Calculated properties

MS2 gives Co$_3$Si$_2$Ge (#164) a net magnetic moment μ of 0.5 μB/atom. rVV10 predicts that MnS$_5$F (#1) has a net magnetic moment μ of 0.5 μB/atom. HSE06 gives a slab cut parallel to the (100) plane of Hf$_2$IrSi$_2$ (~8 Å thick, indexed on the ordered crystal's axes, outermost Ir replaced by Co) a net magnetic moment μ of 0.2 μB/atom. PBEsol gives the (100) facet of Na$_3$CrO$_4$ (#121) (12.5 Å slab) a net magnetic moment μ of 0.1 μB/atom. HSE06 predicts that the (001) facet of alpha-Gd$_2$S$_3$ (7.5 Å slab) has a net magnetic moment μ of 2.8 μB/atom. LDA gives an isolated sheet of CrSiTe$_3$ (#148) (2L) a net magnetic moment μ of 0.6 μB/atom. WC gives CsCl-type ScCo a net magnetic moment μ of 0.0 μB/atom. r2SCAN predicts that WCo$_8$ (#139) has a net magnetic moment μ of 1.3 μB/atom.